With r2SCAN+rVV10, we obtain for LuSc3Mn4Si4 in Pm a degree of spin polarization of the current of 0.00 %, an RMS Fermi velocity v_F,rms of 1.47 10⁵ m/s, an ω_p,min over all directions of 1.22 eV, a ρλ figure of merit of 37.1 10⁻¹⁶ Ω m², a ρλ along the best axis of 26.6 10⁻¹⁶ Ω m² and a product of bulk resistivity and mean free path along the least favourable axis of 49.2 10⁻¹⁶ Ω m².
Calculations on ScMnSi in P-62m with r2SCAN+rVV10 yield a degree of spin polarization of the current of 0.00 %, an RMS Fermi velocity v_F,rms of 1.47 10⁵ m/s, an ω_p,min over all directions of 0.76 eV, a ρλ figure of merit of 42.8 10⁻¹⁶ Ω m², a ρλ along the best axis of 19.3 10⁻¹⁶ Ω m² and a product of bulk resistivity and mean free path along the least favourable axis of 108.6 10⁻¹⁶ Ω m².